uncovered, distorted (100) face of TaN in its cubic phase, N atom (bonded to 2 C and Hf) of intact adsorbed Hf(NMe2)4, surface concentration Γ = 0.65 nm⁻² by r2SCAN ΔSCF on r2SCAN+rVV10 geometries (remark: not checked against measurements; the thin slab distorts; the surface is metastable, as it has a lower form; the slab is probably too thin, so it may be 0.4 eV off) -> initial-state part of the N 1s shift (relative to N bonded to 2 C and Hf in gaseous Hf(NMe2)4, after adding the adsorbate-free surface's work function) 1.02 eV
fluorinated m-HfO₂(001) with 7.6 bridging F/nm², N atom (bonded to N, and to Hf of the surface) of intact adsorbed N2, surface concentration Γ = 0.95 nm⁻² by r2SCAN ΔSCF on r2SCAN+rVV10 geometries (remark: not checked against measurements; one of several forms of this termination; the surface is metastable, as it has a lower form) -> initial-state part of the N 1s shift (relative to N bonded to N in gaseous N2) 1.47 eV
SiO2 on the polar faces of Al0.25Ga0.75N, N atom (bonded to 1 Al at 1.87 Å and 3 Ga at 1.92 to 1.95 Å; 3.1 Å from the defect's centre; 3.9 Å into the Al0.25Ga0.75N from the interface at the metal face (0001) of Al0.25Ga0.75N) at a Ga dangling bond (backed by three N) with Si in place of the Ga (charge +1; spin moment 1 μB; 0.8 Å into the Al0.25Ga0.75N from the interface at the metal face (0001) of Al0.25Ga0.75N) in a stack by PBEsol ΔSCF on HSE06 geometries (remark: atoms' shifts narrowly missed their lab check; one small model of the interface) -> initial-state part of the N 1s shift (relative to the same atom without the defect) 0.45 eV, final-state (screening) part of the N 1s shift (relative to the same atom without the defect) 0.01 eV
bare Cu₂O (111) substrate, N atom (bonded to 2 C, and to Cu of the surface) of intact adsorbed pyridine, surface concentration Γ = 0.81 nm⁻² by r2SCAN ΔSCF on r2SCAN+rVV10 geometries (remark: not checked against measurements; another termination may be more stable; the surface is metastable, as it has a lower form; includes a rearrangement of the slab) -> initial-state part of the N 1s shift (relative to N bonded to 2 C in gaseous pyridine) 2.97 eV
bare TiN (100) substrate, N atom (in C4H12HfN2; bonded to 2 C and Hf) of the adsorbed product of the step Hf(NMe2)3* → Hf(NMe2)2* + NMe2* (earlier: Hf(NMe2)4 dissociates at its bond to NMe2), surface concentration Γ = 0.86 nm⁻² by r2SCAN ΔSCF on r2SCAN+rVV10 geometries (remark: not checked against measurements; the program warned about the relaxation's electronic state; the product may have lower forms) -> initial-state part of the N 1s shift (relative to N bonded to 2 C and Hf in gaseous Hf(NMe2)4, after adding the adsorbate-free surface's work function) 0.00 eV
Ru(0001) with one fcc-bound H atom per top-layer Ru atom, N atom (in C10H31N5Ta, which has no bond to the surface; bonded to H, 2 C and Ta) of reacted Ta(NMe2)5 (turned into C10H31N5Ta (with H from the slab, with no bond to the surface)), surface concentration Γ = 0.99 nm⁻² by r2SCAN ΔSCF on r2SCAN+rVV10 geometries (remark: not checked against measurements; other products may be lower) -> initial-state part of the N 1s shift (relative to N bonded to 2 C and Ta in gaseous Ta(NMe2)5, a mean over 5 such atoms, after adding the adsorbate-free surface's work function) 3.90 eV
bare GaN (101̄0) substrate, surface N atom (bonded to 3 Ga, and to Mo of the adsorbate; 0.1 Å above the adsorbate-free surface's top heavy atom) beside intact adsorbed MoF6, surface concentration Γ = 1.01 nm⁻² by r2SCAN ΔSCF on r2SCAN+rVV10 geometries (remark: its lab check passed, but had no case like this) -> initial-state part of the N 1s shift (relative to the substrate's own line) 0.93 eV